Computed values

Crystal & System & Theory & Remark & Result \\
\hline
molecularly adsorbed 1,3-cyclohexadiene on Rh (100) & 1.16 nm² cell, chd: 1,3-cyclohexadiene & optB88-vdW//rev-vdW-DF2 & not checked against measurements; lies above a mixture of thinner and denser layers in rev-vdW-DF2 & adsorption energy per adsorbate averaged over the adlayer, 2.6 per square nanometre, negative if bound -2.04 eV \\
bilayer of GaSe-type Ga2SSe (Se-Ga-Ga-S from the bottom) on SnS2 midway between AbC AbbA and AbC BccB stacking & site letters run upward, cations lowercase and anions uppercase, layers constrained to equal in-plane lattice constants & rev-vdW-DF2 & not checked against measurements; sensitive to the choice of valence shells & energy relative to AbC AbbA stacking 17.18 meV per unit cell; distance from the top atomic plane of the lower layer to the bottom atomic plane of the upper layer 3.212 angstrom \\
hydroxylated bixbyite In2O3(111), with 3.4 bridging OH per nm² & reaction O-InMe2* + O3 → O-InMe(CH2-OOOH)* (oxidant's insertion; following O-H* + InMe3 → O-InMe2* + CH4; the grafted In is bonded to one O and one OH of the surface), 1.78 nm² cell & RPBE//r2SCAN+rVV10 & not checked against measurements; a higher saddle may lie on the way; a lower path may exist; one determinant describes ozone poorly & forward reaction barrier from the adsorbed state 0.51 eV; E$_{TS}$ relative to separated reactants 0.82 eV; reverse barrier height E$_b$,rev 2.23 eV; energetic span δE, max(E$_j$ − E$_i$) with state j after state i 0.82 eV \\
the reaction CH2N(CH2)CH2* → CH2N(CH)CH2* + H* on Pt(111) & - & harmonic transition-state theory on rev-vdW-DF2 & this method missed its lab check on barriers & log10 of the forward rate constant in s⁻¹ at 200 °C -2.4; log10 of the forward rate constant in s⁻¹ at 300 °C 0.4; log10 of the forward rate constant in s⁻¹ at 400 °C 2.3; log10 of the site-normalized backward rate constant in s⁻¹ at unit coverages, 300 °C 6.6 \\